Within r²SCAN, crystalline Au3Mo on amorphous HfO2 with 2 O/nm² between them (remark: a learned potential made the glass; this method failed its lab check) is found to have a metal gate effective work function of 5.278 eV.